{"compound": "ordered Hf0.5Zr0.5GeO4", "space_group": "I-4m2", "method": "DFT-PBEsol", "C13 [GPa]": 142.8, "C33 [GPa]": 446.8, "C44 [GPa]": 88.13, "Hill-averaged Poisson ratio": 0.317, "aggregate compressional wave velocity V_P [km/s]": 7.103, "polycrystalline transverse sound velocity [km/s]": 3.676}
{"compound": "CsLi2SbBr6", "space_group": "R-3", "method": "DFT-PBEsol", "C13 [GPa]": 6.16, "C33 [GPa]": 20.31, "C44 [GPa]": 4.11, "Hill-averaged Poisson ratio": 0.285, "aggregate compressional wave velocity V_P [km/s]": 2.438, "polycrystalline transverse sound velocity [km/s]": 1.336}
{"compound": "NbNi2", "space_group": "I4/mmm", "method": "BLYP", "C13 [GPa]": 115.8, "C33 [GPa]": 317.2, "C44 [GPa]": 55.62, "Hill-averaged Poisson ratio": 0.367}
{"compound": "Ba2NiHg", "space_group": "R3m", "method": "DFT-PBEsol", "C13 [GPa]": 8.07, "C33 [GPa]": 19.63, "C44 [GPa]": 4.21, "Hill-averaged Poisson ratio": 0.396, "aggregate compressional wave velocity V_P [km/s]": 1.982, "polycrystalline transverse sound velocity [km/s]": 0.824}
{"compound": "Hf2NiAu", "space_group": "P4mm", "method": "DFT-PBEsol", "C13 [GPa]": 128.3, "C33 [GPa]": 216.5, "C44 [GPa]": 78.67, "intraband plasma frequency ω_p (isotropic average) [eV]": 4.147, "ab-plane unscreened plasma frequency [eV]": 4.242, "c-axis Drude plasma frequency [eV]": 3.950}
{"compound": "CaZnGeS4", "space_group": "I-4", "method": "DFT-PBEsol", "C13 [GPa]": 30.37, "C33 [GPa]": 44.37, "C44 [GPa]": 24.69, "Hill-averaged Poisson ratio": 0.271, "aggregate compressional wave velocity V_P [km/s]": 4.463, "polycrystalline transverse sound velocity [km/s]": 2.500}
{"compound": "RbSnAs", "space_group": "P3m1", "method": "hybrid DFT (HSE06)", "C13 [GPa]": 14.74, "C33 [GPa]": 43.52, "C44 [GPa]": 12.67, "Hill-averaged Poisson ratio": 0.261, "aggregate compressional wave velocity V_P [km/s]": 3.240, "polycrystalline transverse sound velocity [km/s]": 1.841}
{"compound": "CaGeTe2", "space_group": "R-3m", "method": "DFT-PBEsol", "C13 [GPa]": 35.26, "C33 [GPa]": 77.71, "C44 [GPa]": 43.43, "Hill-averaged Poisson ratio": 0.239, "aggregate compressional wave velocity V_P [km/s]": 4.041, "polycrystalline transverse sound velocity [km/s]": 2.365}